Computed values

PBEsol predicts that RhSn (No. 198) has a density of states within about 0.2 eV of the Fermi level of 0.285 states/eV per atom.

optPBE-vdW gives Sr$_{2}$ZnAl$_{6}$ (No. 12) a density of states within about 0.2 eV of the Fermi level of 0.378 states/eV per atom.

SOGGA gives Sc$_{3}$Zr (No. 221) a density of states within about 0.2 eV of the Fermi level of 1.500 states/eV per atom.

LDA predicts that intermetallic Ag₃CeBi₂ (P-3m1) has a density of states within about 0.2 eV of the Fermi level of 2.022 states/eV per atom, a spin polarisation near the Fermi level of 90.48 % and a largest spin moment on one atom of 0.850 μB.

SOGGA gives Sn$_{2}$SiGe$_{3}$ (No. 8) a density of states within about 0.2 eV of the Fermi level of 0.025 states/eV per atom.

HSE06 gives MgPtPd$_{2}$ (No. 123) (-2% (001) biaxial strain) a density of states within about 0.2 eV of the Fermi level of 0.709 states/eV per atom, a mean Fermi velocity of 4.618 10⁵ m/s and a mean in-plane stress, positive in tension of -2.862 GPa.

LDA gives Nb$_{2}$Al (No. 139) (in the unit cell of Nb$_{2}$In) a density of states within about 0.2 eV of the Fermi level of 1.090 states/eV per atom and a mean Fermi velocity of 2.995 10⁵ m/s.

v2-sregTM predicts that TiV$_{3}$C$_{4}$ (No. 25) has a density of states within about 0.2 eV of the Fermi level of 0.559 states/eV per atom.

HSE06 gives ScZrRuFe (No. 216) ((001) plane strained biaxially by -2.25%, remaining dimensions unchanged) a density of states within about 0.2 eV of the Fermi level of 0.358 states/eV per atom, a mean Fermi velocity of 7.596 10⁵ m/s, an energy relative to the unstrained cell of 21.36 meV/atom and a mean in-plane stress, positive in tension of -10.08 GPa.

OFR2 predicts that Ti2RhPtPb2 (P-6m2) (on the lattice of Ti2RhPtAl2) has a density of states within about 0.2 eV of the Fermi level of 0.602 states/eV per atom.

r2SCAN+rVV10 gives HfTiCoNi (No. 38) a density of states within about 0.2 eV of the Fermi level of 0.792 states/eV per atom and a mean Fermi velocity of 2.650 10⁵ m/s.

optB88-vdW gives CoNiAgCu (No. 25) a density of states within about 0.2 eV of the Fermi level of 1.073 states/eV per atom, a mean Fermi velocity of 2.534 10⁵ m/s, a spin polarisation near the Fermi level of -63.25 % and a largest spin moment on one atom of 1.656 μB.

AM05 gives HfZr$_{2}$TiN$_{4}$ (No. 47) a density of states within about 0.2 eV of the Fermi level of 0.344 states/eV per atom.

WC gives Hf$_{2}$AlO (No. 194) (in the unit cell of Ti$_{2}$AlO) a density of states within about 0.2 eV of the Fermi level of 0.428 states/eV per atom.

AM05 gives Zr$_{3}$Al (No. 59) (remark: doubtful: the average over energy may be far from the value at the Fermi level itself, and can even change the other way) a density of states within about 0.2 eV of the Fermi level of 0.926 states/eV per atom.

PBEsol predicts that La$_{2}$ScCu (No. 99) (remark: doubtful) has a density of states within about 0.2 eV of the Fermi level of 1.366 states/eV per atom.